Crystal & Space group & Method & Result \\
\hline
Ac2Se3 & Pnma, No. 62 & r²SCAN & energy of formation -2.38 eV per atom \\
Mg2In2SeS4 & P-3m1 & r2SCAN+rVV10 & energy of formation -1.12 eV per atom \\
Hf2Sc4N5 & C2/m, No. 12 & r²SCAN & density 7.28 g/cm³; energy above competing phases 41 meV/atom; cohesive energy 6.75 eV/atom; states at Fermi level 0.30 per eV per atom \\
Sn10HgAs30 & R-3m, No. 166 & r2SCAN+rVV10 & shear modulus 16 GPa; Young's modulus 40 GPa \\
melilite-type Be2Y2SiO7 & - & r²SCAN & bulk modulus 173 GPa \\
Ga4CuAs3Te2(001) surface & I-4m2, No. 119 & r2SCAN+rVV10 & surface energy 0.57 J/m² \\
AgMg3PdP3O12 & C2/c, No. 15 & G0W0 with spin-orbit coupling & calculated band gap 3.77 eV \\
ZnCuKTe2(103) surface & I-4m2, No. 119 & r²SCAN & surface energy 0.20 J/m² \\